compound & space group & case & method & remark & result \\
\hline
SnTi2O6 & C222 & - & DFT-PBEsol & doubtful & directional harmonic mean hole mass ⟨1/m$_{h}$*⟩⁻¹ 2.594 m₀ \\
HfSn$_{3}$O$_{8}$ & Pmmm & - & DFT-r2SCAN & - & directional harmonic mean hole mass ⟨1/m$_{h}$*⟩⁻¹ 0.962 m₀ \\
InGaAl2O6 & R3 & +1.5% uniaxial strain along [11-20] & optB88-vdW & doubtful & directional harmonic mean hole mass ⟨1/m$_{h}$*⟩⁻¹ 1.705 m₀ \\
K$_{3}$NaS$_{2}$O$_{8}$ & P$\bar{3}$m1 & biaxially strained by -1.2% in the (10$\bar{1}$0) plane & DFT-PBEsol & doubtful & directional harmonic mean hole mass ⟨1/m$_{h}$*⟩⁻¹ 5.315 m₀ \\
PbCl2-type SnCl$_{2}$ & - & biaxially strained by +1.5% in the (100) plane & vdW-DF & - & directional harmonic mean hole mass ⟨1/m$_{h}$*⟩⁻¹ 2.323 m₀; elastic strain energy 1.263 meV atom⁻¹; half-trace of the in-plane stress tensor (compression negative) 0.443 GPa \\
Na$_{3}$LiO$_{2}$ & Pn$\bar{3}$m & - & r2SCAN+rVV10 & doubtful & directional harmonic mean hole mass ⟨1/m$_{h}$*⟩⁻¹ 4.532 m₀ \\
TaIrO$_{4}$ & P2$_{1}$/c & - & DFT-PBE & doubtful: the gap is so narrow that the bands may be inverted & directional harmonic mean hole mass ⟨1/m$_{h}$*⟩⁻¹ 1.057 m₀ \\
CaH2GeO4 & I-42d & at 6 GPa & DFT-r2SCAN & - & directional harmonic mean hole mass ⟨1/m$_{h}$*⟩⁻¹ 2.545 m₀ \\
ScAlN$_{2}$ & R$\bar{3}$m & - & DFT (LDA) & - & directional harmonic mean hole mass ⟨1/m$_{h}$*⟩⁻¹ 0.447 m₀ \\
monoclinic WO$_{3}$ & P2$_{1}$/c & biaxially strained by -0.8% in the (001) plane & DFT-PBEsol & doubtful & directional harmonic mean hole mass ⟨1/m$_{h}$*⟩⁻¹ 1.774 m₀ \\
Mg$_{2}$CdZn$_{3}$O$_{6}$ & Cm & -2.25% [001] uniaxial strain, lateral dimensions fixed & DFT-r2SCAN & doubtful: two programs disagree under PBEsol & directional harmonic mean hole mass ⟨1/m$_{h}$*⟩⁻¹ 0.933 m₀ \\
F7 K2 Mn2 Rb1 & I4/mmm & (001) biaxial strain, ε = +1% & DFT-PBE & not the ground state; doubtful & directional harmonic mean hole mass ⟨1/m$_{h}$*⟩⁻¹ 1.284 m₀ \\
WMoSSe$_{3}$ & P3m1 & biaxially strained by +1.5% in the (0001) plane & vdW-DF-C09 & - & directional harmonic mean hole mass ⟨1/m$_{h}$*⟩⁻¹ 0.756 m₀ \\
HfTiO$_{4}$ & Pmn2$_{1}$ & at 20 GPa & DFT-PBE & - & directional harmonic mean hole mass ⟨1/m$_{h}$*⟩⁻¹ 3.526 m₀ \\
BN & P63/mmc & -1% biaxial strain in the (0001) plane & rVV10 & doubtful & directional harmonic mean hole mass ⟨1/m$_{h}$*⟩⁻¹ 1.144 m₀ \\
Al$_{3}$As$_{2}$Sb & I$\bar{4}$m2 & - & revTPSS & - & directional harmonic mean hole mass ⟨1/m$_{h}$*⟩⁻¹ 0.234 m₀ \\